Computed values

crystal  space group  method  remark  E_mix (ref. Cu₂InGaO₄ and Cu₂InScO₄, both P3̄m1) [meV per atom]
Cu₆In₃Sc₂GaO₁₂  P3̄1m, #162  DFT-HSE06  doubtful: it includes the strain energy of another functional's geometry  5.126